First-principles data

When NaOsH2Cl8 (space group C2/m) is calculated with r2SCAN+rVV10, the distance to the next valence band of its spin is 0.19 eV.
We ran r2SCAN+rVV10 on SrGdAgTe3 (space group Cmcm) and found that its distance to the next valence band of its spin is 0.00 eV.
We ran r2SCAN+rVV10 on RbCmCl4 (space group P-1) and found that its distance to the next valence band of its spin is 0.00 eV.
When Na4NpS5 (space group I4/m) is calculated with DFT (r2SCAN), the distance to the next valence band of its spin is 0.08 eV.